DFT results

BaAgAs [P63/mmc] by HSE06 hybrid DFT → formation energy -0.92 eV per atom
CsRb2Bi [Fm-3m] by r2SCAN+rVV10 → calculated band gap 0.88 eV
BaPdS2 [Cmcm] by GGA-PBE → density 4.88 g/cm³, energy above competing phases -2 meV/atom, cohesive energy 4.19 eV/atom
Na15U2P3 [R-3m] by r2SCAN meta-GGA (remark: the magnetic order is undecided) → magnetic moment 0.23 μB per atom
ZrIrBe4 [F-43m] by r2SCAN meta-GGA → density 7.99 g/cm³, energy above competing phases 72 meV/atom, cohesive energy 5.16 eV/atom, states at Fermi level 0.40 per eV per atom
Rb3InP2 [Ibam] by r2SCAN meta-GGA → density 3.46 g/cm³, energy above competing phases -58 meV/atom, cohesive energy 2.40 eV/atom
MgHg [P63/mmc] by r2SCAN meta-GGA → density 8.56 g/cm³, energy above competing phases 69 meV/atom, cohesive energy 1.24 eV/atom, states at Fermi level 0.34 per eV per atom
YZnGa [P63/mmc] by r2SCAN meta-GGA → volume 20.1 Å³ per atom
Ni2FeOF5 [P-421m] by a study of an altermagnet's splitting in HSE06 (with r2SCAN+U's k-mesh correction) (remark: from a coarse k-mesh) → mean altermagnetic splitting in HSE06 0.111 eV
manganese(II) chromate [Cmmm] by HSE06 hybrid DFT → band gap by HSE06 1.68 eV
Zr2PtIn8 [P4/mmm] by r2SCAN meta-GGA → formation energy -0.34 eV per atom
Hf2Fe17 [R-3m] by r2SCAN meta-GGA → volume 13.0 Å³ per atom
CsLaS2 [R3m] by HSE06 hybrid DFT → calculated least direct gap 3.66 eV
KCuSe4 [P212121] by r2SCAN meta-GGA → volume 26.3 Å³ per atom
ThTc2Ru2B4 [P42] by r2SCAN meta-GGA → formation energy -0.49 eV per atom
Rb2AgFeCl6 [Fm-3m] by r2SCAN+U → calculated band gap 1.14 eV
KFePdF6 [Pmmm] by r2SCAN+U → largest atomic moment 4.09 μB, magnetisation 0.00 T, lead of parallel spins over the best other order -111 meV per magnetic atom
HfVB4 [P6/mmm] by r2SCAN meta-GGA → calculated band gap 0.00 eV
CoOsBe4 [P321] by r2SCAN meta-GGA → formation energy 0.04 eV per atom
LuPt2 [P63/mmc] by GGA-PBE → formation energy -1.02 eV per atom
K2LiScF6 [P-3m1] by r2SCAN0 → volume 14.7 Å³ per atom
NaAgCrO4 [Cmcm] by r2SCAN+rVV10 → shear modulus 25 GPa, Young's modulus 67 GPa
KB(OH)4 [I41/a] by G0W0 from r2SCAN → calculated excess of the least direct gap over the band gap by G0W0, before the exciton 0.24 eV
Ag5BiSe4 [Cmc21] by HSE06 hybrid DFT → calculated least direct gap 0.83 eV